DFT results

Task: estimate the r2SCAN result for a neutral vacancy on the Al sublattice (site 2 of 2) in Al5W2 [P4/mbm, tetragonal] (42-atom cell) (remark: doubtful: a label or description may not fit the structure that was computed).
Answer: electronic density of states near the Fermi level (within about 0.4 eV) 0.435 states/eV per atom

Q: What does rVV10 give for As2CuNiSr2 [P-6m2, hexagonal] (remark: doubtful)?
A: The electronic density of states near the Fermi level (within about 0.4 eV) is 0.398 states/eV per atom.

Task: estimate the WC result for rutile-type tungsten(IV) oxide.
Answer: electronic density of states near the Fermi level (within about 0.4 eV) 0.276 states/eV per atom

Task: estimate the r2SCAN result for a Fe dopant on a Ni site in HfNiSi2 [P4/nmm, tetragonal] (1 in 8).
Answer: electronic density of states near the Fermi level (within about 0.4 eV) 0.536 states/eV per atom

Q: What does r2SCAN give for a Pb dopant on an Al site (next to 4 Ag and 8 Al) in Ag6Al5 [Cm, monoclinic] (1 in 15)?
A: The electronic density of states near the Fermi level (within about 0.4 eV) is 0.306 states/eV per atom.

Q: What does BEEF-vdW give for AuCrPd2 [P4/mmm, tetragonal]?
A: The electronic density of states near the Fermi level (within about 0.4 eV) is 0.943 states/eV per atom, the near-EF spin polarization is 64.36 % and the largest single-site spin moment (m_max) is 3.385 μ_B.

Q: What does WC give for W substituting for Sc in NiAs-type ScTe [P63/mmc] (1 in 24)?
A: The electronic density of states near the Fermi level (within about 0.4 eV) is 0.822 states/eV per atom.

Task: estimate the r2SCAN result for Ba3O7Ta2 [I4/mmm, tetragonal].
Answer: electronic density of states near the Fermi level (within about 0.4 eV) 0.253 states/eV per atom

Q: What does optB86b-vdW give for PtTe [R-3m, rhombohedral]?
A: The electronic density of states near the Fermi level (within about 0.4 eV) is 0.440 states/eV per atom.

Q: What does PBEsol give for AuGa3Ni4 [P4/mmm, tetragonal]?
A: The electronic density of states near the Fermi level (within about 0.4 eV) is 0.495 states/eV per atom.

Task: estimate the r2SCAN result for W2Pt3Pd [Pmm2].
Answer: electronic density of states near the Fermi level (within about 0.4 eV) 0.503 states/eV per atom

Q: What does r²SCAN+SOC give for a Bi dopant on a Si site in Mg2Pd3Si [R-3m, rhombohedral] (1 in 4)?
A: The electronic density of states near the Fermi level (within about 0.4 eV) is 0.272 states/eV per atom.

Task: estimate the HSE06 result for In2Se4SnY [P2/m, monoclinic].
Answer: electronic density of states near the Fermi level (within about 0.4 eV) 0.262 states/eV per atom

Task: estimate the r2SCAN result for a neutral vacancy on the Te sublattice in TeZr7 [Fm-3m, cubic] (32-atom cell).
Answer: electronic density of states near the Fermi level (within about 0.4 eV) 1.229 states/eV per atom

Q: What does PBEsol give for a W dopant on a Sc site (next to 3 Si and 3 Te) in Sc8SeSi3Te4 [R-3m, rhombohedral] (1 in 16)?
A: The electronic density of states near the Fermi level (within about 0.4 eV) is 0.411 states/eV per atom.

Q: What does r²SCAN+SOC give for a neutral vacancy on the N sublattice (site 1 of 5) in N5Ta3W2 [Amm2, orthorhombic] (50-atom cell)?
A: The electronic density of states near the Fermi level (within about 0.4 eV) is 0.283 states/eV per atom.

Task: estimate the HSE06 result for Nb2V3W3 [Cmmm, orthorhombic].
Answer: electronic density of states near the Fermi level (within about 0.4 eV) 0.850 states/eV per atom, highest Γ-point phonon frequency of the simulation cell 301.4 cm-1 and formation energy referenced to the Cmmm phases of V5W3 and Nb5W3 48.31 meV atom⁻¹

Q: What does PBEsol give for a Ta dopant on a Zr site in AlTiZr2 [Fm-3m, cubic] (1 in 16)?
A: The electronic density of states near the Fermi level (within about 0.4 eV) is 1.215 states/eV per atom, the near-EF spin polarization is 4.98 % and the largest single-site spin moment (m_max) is 1.059 μ_B.

Task: estimate the BEEF-vdW result for Ir9PdW2 [P4/mmm, tetragonal].
Answer: electronic density of states near the Fermi level (within about 0.4 eV) 0.721 states/eV per atom

Q: What does r2SCAN give for a neutral vacancy on the Mg sublattice in MgTiZn2 [P4/mmm, tetragonal] (32-atom cell)?
A: The electronic density of states near the Fermi level (within about 0.4 eV) is 0.540 states/eV per atom.

Task: estimate the rVV10 result for a Zr dopant on a Nb site in 2H-niobium(IV) selenide (1 in 8) (remark: doubtful: the cells may differ in a second way, such as a distortion that only some of them made, so their differences needn't come from the stated change).
Answer: electronic density of states near the Fermi level (within about 0.4 eV) 0.695 states/eV per atom

Q: What does mTASK give for Au8Ca3Si3 [P-1, triclinic]?
A: The electronic density of states near the Fermi level (within about 0.4 eV) is 0.309 states/eV per atom.

Q: What does HSE06 give for CuNi3Ti2 [P-3m1, trigonal]?
A: The electronic density of states near the Fermi level (within about 0.4 eV) is 0.621 states/eV per atom.

Task: estimate the r²SCAN+D3(BJ)-ATM+SOC result for a neutral vacancy on the Sr sublattice (13-fold site) in InSr4Zn [P4/mmm, tetragonal] (24-atom cell).
Answer: electronic density of states near the Fermi level (within about 0.4 eV) 0.840 states/eV per atom